According to DFT (r2SCAN), Y6SnS5 (space group C2/m, No. 12) has a density of electronic states at ε_F of 0.36 per eV per atom.
At the DFT (r2SCAN) level, MoMnRh2 (space group I4/mmm, No. 139) shows a density of electronic states at ε_F of 0.80 per eV per atom.
According to DFT (r2SCAN), Sr2Au3Ga4Al (space group P-4m2, No. 115) has a density of electronic states at ε_F of 0.39 per eV per atom.
According to DFT (r2SCAN), LaAg3Zn2 (space group Cmcm) has a density of electronic states at ε_F of 0.37 per eV per atom.
According to DFT (r2SCAN), Y3Mg3CuZn2 (space group P-62m, No. 189) has a density of electronic states at ε_F of 0.79 per eV per atom.
According to DFT (r2SCAN), PdSnGe (space group F-43m, No. 216) has a density of electronic states at ε_F of 0.34 per eV per atom.
At the DFT (r2SCAN) level, CaIr2Al2 (space group P4/mbm, No. 127) shows a density of electronic states at ε_F of 0.26 per eV per atom.
At the r²SCAN+rVV10 level, ZrTeSeS (space group P21/m, No. 11) shows a density of electronic states at ε_F of 0.057 per eV per atom.
According to DFT (r2SCAN), Ba3Pd4Ag2 (space group C2/m) has a density of electronic states at ε_F of 0.44 per eV per atom.
At the DFT (r2SCAN) level, NiAu5Zn6 (space group Immm, No. 71) shows a density of electronic states at ε_F of 0.27 per eV per atom.
According to DFT (r2SCAN), CaLaRhGe2 (space group C2/m) has a density of electronic states at ε_F of 0.54 per eV per atom.
According to DFT (r2SCAN), Ag5Se2F2 (space group C2/m, No. 12) has a density of electronic states at ε_F of 0.14 per eV per atom.
At the DFT (r2SCAN) level, Ta6Nb3Ru (space group P21/m) shows a density of electronic states at ε_F of 1.08 per eV per atom.
At the DFT (r2SCAN) level, SrMg3 (space group R-3m, No. 166) shows a density of electronic states at ε_F of 0.65 per eV per atom.
At the DFT (r2SCAN) level, CaAg4Al4 (space group I4/m, No. 87) shows a density of electronic states at ε_F of 0.18 per eV per atom.
According to DFT (r2SCAN), TaNb2Pd (space group Cmmm, No. 65) has a density of electronic states at ε_F of 0.81 per eV per atom.
At the DFT (r2SCAN) level, Ba2Pd6PtSb (space group C2/m) shows a density of electronic states at ε_F of 0.40 per eV per atom.
According to DFT (r2SCAN), YNiZn4 (space group Pmma, No. 51) has a density of electronic states at ε_F of 0.46 per eV per atom.
According to DFT (r2SCAN), Mg3Sc4Se8 (space group C2/m) has a density of electronic states at ε_F of 0.27 per eV per atom.
According to DFT (r2SCAN), Sc3Pd4In (space group R-3m) has a density of electronic states at ε_F of 0.50 per eV per atom.
According to DFT (r2SCAN), TiNb2Zn (space group P4/mmm) has a density of electronic states at ε_F of 0.84 per eV per atom.
According to DFT (r2SCAN), CaMgAgSn2 (space group I-4m2, No. 119) has a density of electronic states at ε_F of 0.21 per eV per atom.
According to DFT (r2SCAN), MoRh6Zn (space group P4/mmm, No. 123) has a density of electronic states at ε_F of 0.86 per eV per atom.
At the DFT (r2SCAN) level, Mg3ZrFe8 (space group R3m, No. 160) shows a density of electronic states at ε_F of 0.75 per eV per atom.